DFT results

Cu4SnGe in P-6m2 | HSE06 with spin-orbit coupling | distance between the Fermi level and the nearest Weyl or Dirac point by HSE06 0.86 eV | log10 of the conduction electrons per cm³ at 300 K by HSE06 21.66